Computed values

ordered AlAs0.5Sb0.5 (space group P-4m2, No. 115) was studied in SevenNet-l3i5 (machine-learned potential) (remark: without LO-TO splitting), where its maximum zone-center phonon frequency (no LO-TO splitting) equals 330 cm⁻¹.
A two-dimensional structure of Hf1 S1 Te1 was studied in DFT-PBE, where its average in-plane Young's modulus of the sheet equals 56.21 N/m.
Na2Li2OS (space group R3m) was studied in DFT-PBEsol, where its computed min. direct gap equals 2.253 eV.
HfZr2O6 (hafnium zirconium oxide) (space group Immm, No. 71) (under an applied pressure of 4.5 GPa) was studied in DFT-PBEsol, where its average electron effective mass equals 0.78 m0.
Within DFT-PBEsol, Mn3Pt3Ni2 (space group P4mm) (remark: not the ground state) is found to have a net magnetization of 1.45 μB/atom.
RuPtNi2Si4 (ruthenium platinum nickel silicide) (space group Pm, No. 6) (uniaxially strained by -1.5% along [100]) was studied in PET-MAD-S 1.6 (machine-learned potential), where its E(ε) − E(0) equals 1.256 meV per atom and its longitudinal stress in uniaxial tension (+) or compression (−) equals -2.134 GPa.
Within PBE+D4, AuBiO2 (gold bismuth oxide) (space group P4mm, No. 99) is found to have an enthalpy of formation of -0.36 eV per atom.
Ag2MnNiO4 (silver manganese nickel oxide) (space group C2/c, No. 15) was studied in PBE+U, where its cell volume per atom equals 11.7 Å3/atom.
Within DFT-PBEsol, ordered GaP0.25As0.5Sb0.25 (space group I-42m, No. 121) is found to have a cell volume per atom of 23.3 Å3/atom.
Within DFT-PBE, InCoO3 (indium cobalt oxide) (space group P63/mmc, No. 194) is found to have an enthalpy of formation of -1.19 eV per atom.
TiVO4 (titanium vanadium oxide) (space group Cmmm, No. 65) was studied in DFT-PBE, where its crystallographic density Dx equals 4.340 g/cm3, its mean distance to the closest neighbouring atom equals 1.937 Å, its a-axis lattice constant equals 6.518 Å, its lattice parameter b equals 6.578 Å, its lattice constant c equals 2.906 Å and its average distance from the Ti site to its 6 nearest neighbors equals 1.971 Å.
Ga4Al3N7 (gallium aluminum nitride) (space group R3m, No. 160) was studied in DFT (LDA), where its cell volume per atom equals 10.8 Å3/atom.
Within DFT-PBE, TaO2F (space group P42/mmc) (+3% biaxial strain in the (001) plane, other dimensions held) is found to have an E(ε) − E(0) of 36.02 meV per atom and an average in-plane stress (tensile positive) of 11.94 GPa.
AgAu4Sn intermetallic (space group P-6m2, No. 187) was studied in PET-OMat-S (machine-learned potential), where its minimum optical phonon frequency ω_min at the Γ point (imaginary modes negative) equals -36.55 cm⁻¹.
BaBiO3 (space group Pm-3m) was studied in rev-vdW-DF2 (remark: doubtful: it includes the strain energy of another functional's geometry), where its enthalpy of formation equals -2.02 eV per atom.
Within DFT (LDA), MgCdGa4O8 (space group F-43m) (-2% biaxial strain in the (001) plane) is found to have a cell volume per atom of 10.7 Å3/atom.
ordered Mg0.5Hg0.5O5 (space group C2/m, No. 12) was studied in DFT-PBEsol, where its density of states N(E) averaged over approximately EF ± 0.4 eV equals 0.322 states/eV per atom.
Within PBE+D3(BJ), rhombohedral Sb (space group R-3m, No. 166) (initial space group R-3m) (remark: doubtful) is found to have a density of states N(E) averaged over approximately EF ± 0.4 eV of 0.188 states/eV per atom.
Within LDA+U, Bi2FeAlO6 (bismuth iron aluminum oxide) (space group R-3, No. 148) is found to have an orientationally averaged effective hole mass (harmonic average) of 1.125 m0 and a maximum atom-resolved spin moment of 4.194 μB.
Ba2ZrSnO6 (barium zirconium tin oxide) (space group P4/mmm, No. 123) was studied in DFT-PBEsol, where its enthalpy of formation equals -2.86 eV per atom.
Within DFT (LDA), ordered CuGaS0.5Se1.5 (space group P3m1, No. 156) is found to have an enthalpy of formation of -0.21 eV per atom.
Within DFT-PBEsol, Hf3Zr3N4 (space group Cm) is found to have a density of states N(E) averaged over approximately EF ± 0.2 eV of 0.457 states/eV per atom.
Within DFT-PBE, pyrite-type RuO2 is found to have a density of states N(E) averaged over approximately EF ± 0.4 eV of 0.498 states/eV per atom.
A two-dimensional structure of In1 Sb1 Se1 Te2 (in the BiSbSeTe2 lattice) was studied in DFT-PBE (remark: doubtful), where its VBM depth below vacuum equals 5.20 eV.